DFT results

| crystal | method | remark | result |
|---|---|---|---|
| a-In-Ga-Zn-O (In:Ga:Zn = 2:1:1) containing an H_i defect | DD-PBE0 | a learned potential made the glass; not checked against measurements | standard deviation over sites of the (+1/-1) transition level (only hydride configurations counted for charge -1) 0.17 eV |
| chlorine-on-oxygen substitutional defect in InGaZnO₄ (amorphous, 270 K/ps cooling) | hybrid DFT (HSE06) | a learned potential made the glass; not checked against measurements; some of its traps are shallow in r2SCAN, and may ionise in a larger cell | σ of ε(+1/-1) over sites 0.17 eV |
| a-In-Ga-Zn-O (In:Ga:Zn = 5:1:6) containing an O_i defect | hybrid DFT (HSE06) | a learned potential made the glass; not checked against measurements, and a related check on crystals missed | σ of ε(0/-2) over sites 0.17 eV; SD over sites of the (0/-2) CTL above the VBM 0.16 eV |
| N on O's site in amorphous In-Zn oxide (In:Zn = 2:1) | DFT (r2SCAN) | a learned potential made the glass; not checked against measurements, and a related check on crystals missed; a single hole may be bound too weakly | σ of ε(+1/0) over sites 0.44 eV; σ of ε(0/-1) over sites 0.27 eV; SD over sites of the (+1/0) CTL above the VBM 0.43 eV; SD over sites of the (0/-1) CTL above the VBM 0.25 eV |
| an O vacancy holding one H in amorphous In-Ga-Zn oxide (In:Ga:Zn = 1:1:2) | hybrid DFT (HSE06) | a learned potential made the glass; not checked against measurements; the RPA puts such levels lower in energy; some of its traps are shallow in r2SCAN, and may ionise in a larger cell | σ of ε(+1/-1) over sites 0.25 eV; standard deviation among sites of the charge-state transition level (+1/-1), after any energetically downhill hop in either charge state 0.28 eV |
| F on O's site in amorphous In-Ga-Zn oxide (In:Ga:Zn = 1:1:4) | HISS | a learned potential made the glass; not checked against measurements; some of its traps are shallow in r2SCAN, and may ionise in a larger cell | σ of ε(+1/-1) over sites 0.26 eV |
| O vacancy occupied by a single H atom in amorphous In-Ga-Zn-O (In:Ga:Zn = 2:1:2) | HSE06 (relaxed in HSE06) | a learned potential made the glass; not checked against measurements; the RPA puts such levels lower in energy; leaves out sites that trap nothing; some of its traps are shallow in r2SCAN, and may ionise in a larger cell | σ of ε(+1/-1) over sites 0.18 eV; standard deviation among sites of the charge-state transition level (+1/-1), after any energetically downhill hop in either charge state 0.24 eV |
| substitutional F at the O site in a-InGaZnO with In:Ga:Zn = 2:1:3 | DD-PBE0 | a learned potential made the glass; not checked against measurements; some of its traps are shallow in r2SCAN, and may ionise in a larger cell | σ of ε(+1/-1) over sites 0.34 eV |
| substitutional F at the O site in a-InGaZnO with In:Ga:Zn = 1:2:1 | DD-PBE0 | a learned potential made the glass; not checked against measurements; some of its traps are shallow in r2SCAN, and may ionise in a larger cell | σ of ε(+1/-1) over sites 0.23 eV |
| oxygen vacancy in amorphous In–Ga–Zn–O (In:Ga:Zn = 5:1:3) | DFT (r2SCAN) | a learned potential made the glass; not checked against measurements; the RPA puts such levels lower in energy; leaves out sites that trap nothing; some of its traps are shallow in r2SCAN, and may ionise in a larger cell | σ of ε(+2/0) over sites 0.22 eV; standard deviation among sites of the charge-state transition level (+2/0), after any energetically downhill hop in either charge state 0.22 eV; σ_sites of the +2/0 transition level, both charges at a single site 0.23 eV |
| an O vacancy in amorphous Ga-Zn oxide (Ga:Zn = 1:1) | hybrid DFT (HSE06) | a learned potential made the glass; not checked against measurements; the RPA puts such levels lower in energy | σ of ε(+2/0) over sites 0.43 eV; standard deviation among sites of the charge-state transition level (+2/0), after any energetically downhill hop in either charge state 0.35 eV; σ_sites of the +2/0 transition level, both charges at a single site 0.35 eV |
| H interstitial in an amorphous In-Ga mixed oxide (In:Ga = 1:2 by moles of metal) | hybrid DFT (HSE06) | a learned potential made the glass; not checked against measurements; the RPA puts such levels lower in energy; some of its traps are shallow in r2SCAN, and may ionise in a larger cell | σ of ε(+1/-1) over sites 0.22 eV; standard deviation among sites of the charge-state transition level (+1/-1), after any energetically downhill hop in either charge state 0.22 eV |
| H interstitial in an amorphous In-Ga mixed oxide (In:Ga = 2:1 by moles of metal) | hybrid DFT (HSE06) | a learned potential made the glass; not checked against measurements; the RPA puts such levels lower in energy | standard deviation over sites of the (+1/-1) transition level (only hydride configurations counted for charge -1) 0.21 eV |
| F on O's site in amorphous In-Zn oxide (In:Zn = 5:1) | HISS | a learned potential made the glass; not checked against measurements; some sites trap no further electrons; some of its traps are shallow in r2SCAN, and may ionise in a larger cell | σ of ε(+1/-1) over sites 0.32 eV |
| single H trapped at an O vacancy in amorphous In–Zn–O with an In:Zn cation ratio of 1:3 | HISS | a learned potential made the glass; not checked against measurements; some of its traps are shallow in r2SCAN, and may ionise in a larger cell | σ of ε(+1/-1) over sites 0.28 eV; standard deviation among sites of the charge-state transition level (+1/-1), after any energetically downhill hop in either charge state 0.28 eV |
| substitutional N at the O site in a-InGaZnO with In:Ga:Zn = 4:2:3 | HISS | a learned potential made the glass; not checked against measurements, and a related check on crystals missed | σ of ε(+1/-1) over sites 0.20 eV; SD over sites of the (+1/-1) CTL above the VBM 0.21 eV |